First-principles data

Task: estimate the DFT-r2SCAN result for an O atom (bonded to 4 Ga; 3.29 Å from the defect) at an O vacancy holding one H (charge -1; as H on metal; the missing O was bonded to 3 Ga; nearest metals Ga at 1.8 Å, Ga at 1.9 Å, Ga at 2.4 Å, Ga at 3.3 Å and Ga at 3.6 Å) in a-Ga2O3 (remark: such values missed their lab check; a learned potential made the glass; metals trap two of the electrons, and in HSE06 such forms are almost never as stable as charge +1; the sign means little, as η is near 1).
Answer: quadrupole coupling C_Q of ¹⁷O 2.79 MHz and field-gradient asymmetry η 0.93

Q: What does r2SCAN+rVV10 give for a regular Hf-O bond near the interface of amorphous HfO2 on monolayer WS2 (2.2 Å into the amorphous HfO2 from interface 1, total charge 0, reaction: Hf-O + H2 → Hf-H + H-O) (remark: one path at one site in one model; only H's modes are counted; not checked against measurements)?
A: The zero-point correction to the forward barrier (with hydrogen) is -0.057 eV, the zero-point correction to the forward barrier (with deuterium) is -0.040 eV, the zero-point correction to the reverse barrier (with hydrogen) is -0.098 eV, the zero-point correction to the reverse barrier (with deuterium) is -0.069 eV, the zero-point correction to the reaction energy (with hydrogen) is 0.041 eV and the zero-point correction to the reaction energy (with deuterium) is 0.029 eV.

Task: estimate the ωB97M-V//PBE0-D3(BJ) result for the gas-phase reaction GeMe3(OMe) → GeMe2(OMe) + Me.
Answer: bond dissociation enthalpy at 298 K 334.2 kJ/mol, Gibbs energy of reaction at 298 K and 1 bar 284 kJ/mol, Gibbs energy of reaction at 500 K and 1 bar 250 kJ/mol and Gibbs energy of reaction at 700 K and 1 bar 216 kJ/mol

Q: What does DFT-r2SCAN give for an In atom (with a share of the trapped electrons; neighbours O at 2.10, 2.14, 2.17 and 2.18 Å; nearest metal Zn at 2.79 Å; 4.47 Å from the defect) at interstitial H (charge -1; as a hydroxyl; nearest metals Zn at 2.3 Å, Zn at 2.3 Å, In at 2.5 Å, Zn at 2.6 Å and Zn at 2.6 Å) in non-crystalline In-Zn oxide of metal composition In:Zn = 1:5 (remark: not checked against measurements; a learned potential made the glass; it may ionize in a larger cell; metals trap two of the electrons, and in HSE06 such forms are almost never as stable as charge +1; includes a lasting rearrangement of the glass; without the cell's charged background, about 0.2 eV higher per unit of positive charge; with the core hole its sign may differ)?
A: The initial-state In 1s binding-energy shift (relative to its element's mean in the defect-free film) is 0.12 eV and the initial-state In 1s binding-energy shift (relative to the same atom without the defect) is 0.28 eV.

Task: estimate the r2SCAN+rVV10 result for N-doped m-HfO2 (P21/c), 3.12% of anion sites substituted, with 1.56% compensating O vacancies (fully relaxed Hf32O61N2 supercell).
Answer: mean Born effective charge of Hf 5.10 e, mean Born effective charge of N -3.08 e and mean Born effective charge of O -2.57 e

Q: What does rev-vdW-DF2 give for CH3C(O)CHCCH adsorbed on the Mo (321) facet?
A: The net Bader charge on the adsorbate is -1.67 e, the work function change on adsorption (one adsorbate per 1.11 nm²) is -0.43 eV and the highest harmonic wavenumber of the adsorbate is 3050 cm-1.

Task: estimate the DFT-r2SCAN result for an extra zinc atom in porous organosilicate glass (SiCOH) with a 2:3 methyl-to-Si ratio (q = +1 e, Fermi level in mid-gap, arithmetic mean over the global-minimum sites of the cells) (remark: not checked against measurements; the glass is a bond-switching model).
Answer: solution energy (against bulk Zn) 2.54 eV and solution energy (against a free Zn atom) 1.06 eV

Task: estimate the DD-RSH-CAM result for the Cl interstitial in Al7ScN8 [Cm, #8] (ordered phase of the alloy) (remark: a lower state may be missing; this method missed its lab check).
Answer: lowest stable charge -1 e

Task: estimate the r2SCAN+rVV10 result for benzaldehyde adsorbed on a-Si3N4 with 4.3 NH2/nm² and 4.3 NH/nm² (lateral cell area: 1.16 nm²) (remark: one patch of a glass that a learned potential made; the slab has a lower form).
Answer: shortest distance from the molecule's O to the surface's H 2.09 Å and net Bader charge of the adsorbed molecule -0.05 e

Task: estimate the DD-r2SCAN result for Ti at the In position in InP (most stable geometry for each charge state).
Answer: relaxation volume (charge 0) -5.3 Å³, slope of the formation energy with tensile biaxial strain in the (001) plane (charge 0, minimum over orientations) 13 meV/%, slope of the formation energy with tensile biaxial strain in the (001) plane (charge 0, maximum over orientations) 38 meV/%, slope of the formation energy with tensile strain under uniaxial stress along [110] (charge 0, minimum over orientations) 7 meV/% and slope of the formation energy with tensile strain under uniaxial stress along [110] (charge 0, maximum over orientations) 19 meV/%

Q: What does ωB97M-V/C-PCM//B3LYP-D4 give for the aqueous cleavage of the Si-O bond of Si(OSiH3)(OH)2-OSiH3 (a cluster model of SiO2) by water (helped by H2SO4) (3 further explicit waters, etchant at 1 mol/L, its parts already together, associative path) (remark: this method missed its lab check; the change with temperature is unreliable)?
A: The log10 of the Eyring rate per bond in s⁻¹ (80 °C, 1 mol/L of preassociated etchant) is 0.5 and the log10 of the Eyring rate per bond in s⁻¹ (160 °C, 1 mol/L of preassociated etchant) is 0.8.

Task: estimate the r2SCAN ΔSCF on r2SCAN+rVV10 geometries result for a surface Ru atom (bonded to 9 Ru, and to O and C of the adsorbate; level with the adsorbate-free surface's top heavy atom; one of 2 alike) beside the adsorbed product of the step W(CO)5* → W(CO)4* + CO* (earlier: W(CO)6 dissociates at its bond to CO) on clean (0001) surface of ruthenium (adsorbate coverage of 0.99 per nm²) (remark: its lab check passed, but had no case like this; the product may have lower forms).
Answer: core-level Ru 3d5/2 binding energy (from the Fermi level, calibrated to one measured line) 279.80 eV, core-level Ru 3d5/2 binding-energy shift (relative to the substrate's own line) -0.19 eV, initial-state part of the Ru 3d5/2 shift (relative to the substrate's own line) -0.14 eV and final-state (screening) part of the Ru 3d5/2 shift (relative to the substrate's own line) -0.05 eV

Q: What does rev-vdW-DF2 give for an ordered monolayer of the carboxylic acid C7H6O2 (R-COOH → RCOO* + ½ H2, R = phenyl) on clean (100) facet of TiN (coverage 3.74 molecules nm⁻², 1 per surface cell) (remark: not checked against measurements)?
A: The reaction energy per molecule (from the uncoated surface and the gas, negative if favourable) is -2.56 eV, the reaction energy per area (from the uncoated surface and the gas, negative if favourable) is -9.5 eV/nm² and the work function of the uncoated surface is 3.20 eV.

Task: estimate the DFT-r2SCAN result for the 90° Shockley partial in BAs [F-43m] (Burgers vector 1/6⟨112⟩, line along ⟨110⟩, glide plane (111), core structure: glide set, with the single-period reconstruction, dipole array with cores 16 Å apart) (remark: not checked against measurements; the cell has little or no gap, so it may not be converged).
Answer: shortest B-As bond (at the B core) 2.00 Å, longest B-As bond (at the B core) 2.20 Å and B-B bond length (at the B core) 1.80 Å

Task: estimate the a collision-limit estimate on r2SCAN-D4//PBE0-D3(BJ) result for the gas-phase reaction AlMe2Br → AlMe2 + Br (remark: not checked against measurements).
Answer: log10 of an upper bound on the high-pressure rate constant in s⁻¹ (200 °C) -31.9, log10 of an upper bound on the high-pressure rate constant in s⁻¹ (300 °C) -23.5 and log10 of an upper bound on the high-pressure rate constant in s⁻¹ (400 °C) -17.6

Task: estimate the harmonic transition-state theory on optB88-vdW//rev-vdW-DF2 result for splitting of chemisorbed SiCl2I2 into adsorbed SiClI2 and a chlorine adatom on Si-terminated MoSi2(112) with the tetragonal structure (remark: the same calculation in rev-vdW-DF2 missed its lab check on barriers; the path may rise further; the barrier may be far too high, as the path may not begin at the reactant's lowest pose; only an estimate, as no saddle converged).
Answer: log10 of the backward rate constant in s⁻¹ (300 °C, per site at unit coverages) 0.0 and log10 of the reaction probability per collision from the gas (300 °C) 0.0